{"formula": "Sc3HfN4", "sg": "Cmmm", "xc": "r2SCAN meta-GGA", "square root of the Fermi-surface average of v_F² [10⁵ m/s]": 8.78, "plasma frequency along the a axis [eV]": 5.22, "plasma frequency along the b axis [eV]": 5.02, "plasma energy along the c direction [eV]": 5.21}
{"formula": "Cu3ZnGa3", "sg": "R-3m", "xc": "r2SCAN meta-GGA", "square root of the Fermi-surface average of v_F² [10⁵ m/s]": 9.76, "plasma frequency along the a axis [eV]": 6.72, "plasma frequency along the b axis [eV]": 6.72, "plasma energy along the c direction [eV]": 5.86}
{"formula": "MgHfZr", "sg": "I4mm", "xc": "r2SCAN meta-GGA", "square root of the Fermi-surface average of v_F² [10⁵ m/s]": 3.90, "plasma frequency along the a axis [eV]": 3.46, "plasma frequency along the b axis [eV]": 3.46, "plasma energy along the c direction [eV]": 2.33}
{"formula": "Ti5In3", "sg": "P63/mcm", "xc": "r2SCAN meta-GGA", "square root of the Fermi-surface average of v_F² [10⁵ m/s]": 1.43, "plasma frequency along the a axis [eV]": 0.81, "plasma frequency along the b axis [eV]": 0.81, "plasma energy along the c direction [eV]": 1.71}
{"formula": "LiTi3N4", "sg": "Pm-3m", "xc": "r2SCAN meta-GGA", "square root of the Fermi-surface average of v_F² [10⁵ m/s]": 7.38, "plasma frequency along the a axis [eV]": 4.77, "plasma frequency along the b axis [eV]": 4.77, "plasma energy along the c direction [eV]": 4.77}
{"formula": "NaGeSi5", "sg": "Pnma", "xc": "r2SCAN meta-GGA", "square root of the Fermi-surface average of v_F² [10⁵ m/s]": 6.33, "plasma frequency along the a axis [eV]": 2.82, "plasma frequency along the b axis [eV]": 5.55, "plasma energy along the c direction [eV]": 1.90}
{"formula": "CaB4", "sg": "P4/mbm", "xc": "r2SCAN meta-GGA", "square root of the Fermi-surface average of v_F² [10⁵ m/s]": 4.73, "plasma frequency along the a axis [eV]": 2.54, "plasma frequency along the b axis [eV]": 2.54, "plasma energy along the c direction [eV]": 3.12}
{"formula": "Ti4Os3", "sg": "I4/mmm", "xc": "r2SCAN meta-GGA", "square root of the Fermi-surface average of v_F² [10⁵ m/s]": 4.05, "plasma frequency along the a axis [eV]": 3.97, "plasma frequency along the b axis [eV]": 3.97, "plasma energy along the c direction [eV]": 2.59}
{"formula": "Ho2AgIn3", "sg": "P3m1", "xc": "r2SCAN meta-GGA", "square root of the Fermi-surface average of v_F² [10⁵ m/s]": 5.55, "ωp,mid/ωp,min": 1.7}
{"formula": "1T-PdTe2", "xc": "r2SCAN meta-GGA", "square root of the Fermi-surface average of v_F² [10⁵ m/s]": 7.80}
{"formula": "Ta2Ge", "sg": "Pnma", "xc": "r2SCAN meta-GGA", "square root of the Fermi-surface average of v_F² [10⁵ m/s]": 4.62}
{"formula": "NaBa3Hf2Nb2O12", "sg": "P-4m2", "xc": "r2SCAN meta-GGA", "square root of the Fermi-surface average of v_F² [10⁵ m/s]": 4.08, "plasma frequency along the a axis [eV]": 2.51, "plasma frequency along the b axis [eV]": 2.51, "plasma energy along the c direction [eV]": 2.48}
{"formula": "Cu4Zn3Si", "sg": "R-3m", "xc": "r2SCAN meta-GGA", "square root of the Fermi-surface average of v_F² [10⁵ m/s]": 13.28, "plasma frequency along the a axis [eV]": 8.12, "plasma frequency along the b axis [eV]": 8.12, "plasma energy along the c direction [eV]": 7.89}
{"formula": "AuGe", "sg": "Pmma", "xc": "r2SCAN meta-GGA", "square root of the Fermi-surface average of v_F² [10⁵ m/s]": 7.32, "plasma frequency along the a axis [eV]": 4.64, "plasma frequency along the b axis [eV]": 3.75, "plasma energy along the c direction [eV]": 1.06}
{"formula": "Sc3ZrN4", "sg": "Cmmm", "xc": "r2SCAN meta-GGA", "square root of the Fermi-surface average of v_F² [10⁵ m/s]": 8.61, "plasma frequency along the a axis [eV]": 5.12, "plasma frequency along the b axis [eV]": 4.91, "plasma energy along the c direction [eV]": 5.14}
{"formula": "V3SiC2", "sg": "P63/mmc", "xc": "r2SCAN meta-GGA", "square root of the Fermi-surface average of v_F² [10⁵ m/s]": 3.33, "plasma frequency along the a axis [eV]": 4.80, "plasma frequency along the b axis [eV]": 4.80, "plasma energy along the c direction [eV]": 2.72}